TaMo<sub>4</sub>CN<sub>4</sub> (space group P3m1, #156), neutral tantalum on the molybdenum site (site 1 of 4), 40-atom cell, from the pure elements
functional: vdW-DF3-opt2
remark: doubtful: it includes the strain energy of another functional's geometry
E<sub>form</sub>: -1.88 eV

RhPdCuIn (space group F-43m, #216), neutral indium vacancy, 32-atom cell, from the pure elements
functional: MACE-MPA-0 (machine-learned potential)
E<sub>form</sub>: 2.79 eV

L21 FeCo<sub>2</sub>Ge, germanium-site lead, 25% Pb
functional: LDA
electronic density of states near the Fermi level (within about 0.4 eV): 1.171 states/eV per atom
spin polarization P close to the Fermi level: -65.56 %
total spin moment m<sub>s</sub> of the cell: 21.15 μB
largest local spin magnetic moment μ<sub>spin</sub>: 2.753 μB

Nb<sub>2</sub>CSe<sub>2</sub> (space group P-3m1, #164), neutral carbon self-interstitial, 35-atom cell
functional: r2SCAN+rVV10
maximum change in position of a host atom: 0.653 Å

SrSnS<sub>3</sub> (space group R-3, #148)
functional: PBEsol
θ<sub>D</sub> from the mean sound velocity: 243.5 K

Fe<sub>5</sub>GaAl<sub>2</sub> (space group I4/mmm, #139), neutral gallium vacancy, 32-atom cell
functional: PBEsol
average outward relaxation of the first-neighbor shell around the defect: -0.137 Å
maximum change in position of a host atom: 0.137 Å

Al<sub>2</sub>VO<sub>5</sub> (space group Cmcm, #63), (001)-oriented surface, 9.6 Å film
functional: N12
electron affinity (EA): 4.58 eV

Mg<sub>6</sub>Rh<sub>2</sub>Pd (space group P-3m1, #164), magnesium-site silver (next to 3 Mg, 1 Pd and 3 Rh), 1 in 24
functional: optB88-vdW
electronic density of states near the Fermi level (within about 0.4 eV): 0.328 states/eV per atom

YTi<sub>6</sub>Sn<sub>4</sub> (space group R-3m, #166)
functional: PBEsol
formation enthalpy: -0.50 eV/atom

HfSnS<sub>4</sub> (space group C2/m, #12), tin-site antimony, 1 in 6
functional: rVV10
computed occupied-unoccupied gap: 0.000 eV

SrY2Te4 (space group P2/m)
functional: HSE06
computed maximum gap around the Fermi energy: 1.409 eV
computed occupied-unoccupied gap: 1.409 eV

Pd<sub>4</sub>Ni (space group I4/mmm, #139), (101)-oriented surface, 8.1 Å film
functional: r2SCAN
vacuum work function: 4.61 eV

Y<sub>4</sub>ZnPdAu<sub>2</sub>Al<sub>8</sub> (space group Cm, #8)
functional: PET-MAD-S 1.6 (machine-learned potential)
isotropic aggregate V<sub>S</sub>: 3.056 km/s
θ<sub>D</sub> from the mean sound velocity: 376.6 K

Pt<sub>3</sub>Ni<sub>5</sub>Ge<sub>3</sub>Si<sub>5</sub> (space group Cm, #8), nickel-site silver (next to 3 Ge, 3 Ni, 1 Pt and 3 Si), 1 in 10
functional: r2SCAN
cell length a: 10.71 Å
unit-cell parameter b: 7.053 Å
unit-cell parameter c: 7.997 Å
mean dopant–neighbour distance over the 10 closest atoms: 2.659 Å
per-atom volume change ΔV/V<sub>0</sub>: 2.502 %

Y<sub>4</sub>S<sub>3</sub>O<sub>4</sub> (space group Amm2, #38)
functional: SCAN
computed band gap: 2.47 eV

Ru<sub>2</sub>ZnO<sub>6</sub> (space group P4<sub>2</sub>/mnm, #136), (001)-oriented surface, 9.1 Å film
functional: HSE12s
remark: doubtful
computed band gap: 0.33 eV

SrAgCrTe3 (space group P21/m), (010) surface, 6.3 Å film
functional: PBEsol
vacuum work function: 3.94 eV

RbLiBr2 (space group P4/nmm), (100) surface, 10.0 Å film
functional: HISS
electron affinity (EA): 1.57 eV

Al<sub>2</sub>GeSe (space group I-42d, #122), (110)-oriented surface, 8.1 Å film
functional: PBEsol
ionization potential (IP): 5.00 eV

ZrTi3Sb2P2 (space group P3m1), neutral Ti-on-Sb antisite (next to 6 Ti), 32-atom cell, from the pure elements
functional: r2SCAN
E<sub>form</sub>: 3.85 eV

Ti4CoPd (space group P4/mmm), (101) surface, 11.4 Å film
functional: WC
vacuum work function: 2.77 eV

Hf<sub>3</sub>Zr<sub>2</sub>N<sub>4</sub> (space group C2/m, #12)
functional: PBEsol
V/N: 12.9 Å^3/atom

tetragonal ClMoO5PRb (space group P4/nmm), (100)-oriented surface, 9.7 Å thin film
functional: PBEsol
electron affinity (EA): 4.54 eV

SrAu<sub>6</sub>Ge (space group R-3m, #166), (11-20)-oriented surface, 10.3 Å film
functional: MS1
remark: doubtful: it includes the strain energy of another functional's geometry
surface energy γ: 0.84 J m⁻²

Ti2CuAl4 (space group R3m)
functional: WC
remark: doubtful: it includes the strain energy of another functional's geometry
formation enthalpy: -0.10 eV/atom

Fe3CoAl4 (space group P4/mmm), In substituting for Al (next to 4 Co and 4 Fe), 1 in 16
functional: BEEF-vdW
remark: doubtful: it includes the strain energy of another functional's geometry
substitutional energy: 2.16 eV

HgZnS<sub>2</sub>, (110) thin film, about 8 Å thick (on the ordered crystal's own axes)
functional: LDA
ionization potential (IP): 5.91 eV

Hf<sub>5</sub>S<sub>8</sub>Se<sub>2</sub>, neutral selenium on the sulfur site (site 2 of 4) in a sheet, 30-atom cell, from the pure elements
functional: PBEsol
E<sub>form</sub>: 0.45 eV

MgNi<sub>2</sub>In<sub>4</sub> (space group R-3m, #166)
functional: r2SCAN
cell length a: 4.316 Å
unit-cell parameter c: 26.95 Å

hR24-WB<sub>3</sub>, boron-site aluminum, 1 in 24
functional: r2SCAN
cell length a: 5.291 Å
unit-cell parameter c: 9.398 Å
mean dopant–neighbour distance over the 3 closest atoms: 1.977 Å
per-atom volume change ΔV/V<sub>0</sub>: 3.522 %

Y2CdGe2 (space group P4/mbm), Ga substituting for Ge, 1 in 12
functional: LDA
remark: doubtful: it includes the strain energy of another functional's geometry
substitutional energy: 0.29 eV

Nb<sub>2</sub>Si (space group I4/mcm, #140)
functional: r2SCAN
formation enthalpy: -0.63 eV/atom